{"formula": "TiNbGaC", "sg": "P-6m2, No. 187", "xc": "PBEsol", "density of states within about 0.4 eV of the Fermi level [states/eV per atom]": 0.323, "shear modulus (Hill average) [GPa]": 114.2, "Young's modulus (Hill average) [GPa]": 281.4, "elastic constant C11 [GPa]": 323.3, "elastic constant C12 [GPa]": 107.2, "elastic constant C13 [GPa]": 106.8}